pristine W(110), ordered monolayer of the thiol C7H8S (R-SH → RS* + ½ H2, R = benzyl) by BEEF-vdW on rev-vdW-DF2 geometries (remark: not checked against measurements; a small difference, which magnifies errors) => energy change per molecule added on taking the packing density from 3.54 to 4.04 per nm² (negative if energy is released) -2.4 eV, energy change per molecule added on taking the packing density from 4.04 to 4.72 per nm² (negative if energy is released) -1.7 eV
bare monoclinic HfO2(001) substrate, ordered monolayer of the thiol C2H6S (R-SH → RS* + H*, R = ethyl, H* on a surface anion) by r²SCAN+rVV10 on rev-vdW-DF2 geometries (remark: not checked against measurements; a small difference, which magnifies errors) => energy change per molecule added on taking the packing density from 2.53 to 3.79 per nm² (negative if energy is released) -1.3 eV
bare Ru(0001) surface, inhibitor layer of ethanol (bound by EtOH → C2H5O* + ½ H2), 1.57 nm² cell by r²SCAN+rVV10 (remark: this method missed its lab check on layers' densities and losses) => coverage-dependent reaction energy per added molecule (4.4 to 5.1 molecules per nm²) -0.46 eV, coverage-dependent reaction energy per added molecule (5.1 to 5.7 molecules per nm²) -0.53 eV, coverage-dependent reaction energy per added molecule (5.7 to 6.3 molecules per nm²) -0.33 eV
bare Cu(111) surface, inhibitor layer of butanethiol (bound by BuSH → C4H9S* + ½ H2), 1.48 nm² cell by r²SCAN+rVV10 (remark: this method missed its lab check on layers' densities and losses) => coverage-dependent reaction energy per added molecule (0 to 0.7 molecules per nm²) -1.59 eV, coverage-dependent reaction energy per added molecule (0.7 to 1.3 molecules per nm²) -1.50 eV, coverage-dependent reaction energy per added molecule (1.3 to 2 molecules per nm²) -1.69 eV, coverage-dependent reaction energy per added molecule (2 to 2.7 molecules per nm²) -1.58 eV, coverage-dependent reaction energy per added molecule (2.7 to 3.4 molecules per nm²) -1.62 eV, coverage-dependent reaction energy per added molecule (3.4 to 4 molecules per nm²) -1.67 eV
dehydrated a-SiO2 (1.4 free OH nm⁻², strained and exposed Si), inhibitor layer of butanethiol (bound by BuSH → C4H9S* + H*, opening a bond of the surface), 1.45 nm² cell by ωB97M-V//r²SCAN+rVV10 (remark: r2SCAN+rVV10 missed its lab check on layers' densities and losses; one more molecule would fit; one patch of a glass that a learned potential made; sensitive to the site; the slab has a lower form) => coverage-dependent reaction energy per added molecule (0 to 0.7 molecules per nm²) -2.71 eV, coverage-dependent reaction energy per added molecule (0.7 to 1.4 molecules per nm²) -1.30 eV
amorphous Al2O3 surface with an OH density of 7.2 nm⁻², inhibitor layer of 1,2,4-triazole (bound by triazole + OH* → C2H2N3* + H2O), 1.11 nm² cell by rev-vdW-DF2//r²SCAN+rVV10 (remark: r2SCAN+rVV10 missed its lab check on layers' densities and losses; another form might fill its gaps; one patch of a glass that a learned potential made; sensitive to the site; some protons have moved; the slab has a lower form) => coverage-dependent reaction energy per added molecule (1.8 to 2.7 molecules per nm²) -0.35 eV, coverage-dependent reaction energy per added molecule (2.7 to 3.6 molecules per nm²) 0.16 eV
bare Mo(110), inhibitor layer of bis(dimethylamino)dimethylsilane (bound by SiMe2(NMe2)2 → SiC6H17N2* + ½ H2), 1.54 nm² cell by optB88-vdW//r²SCAN+rVV10 (remark: r2SCAN+rVV10 missed its lab check on layers' densities and losses) => coverage-dependent reaction energy per added molecule (0 to 0.7 molecules per nm²) -1.80 eV, coverage-dependent reaction energy per added molecule (0.7 to 1.3 molecules per nm²) -1.35 eV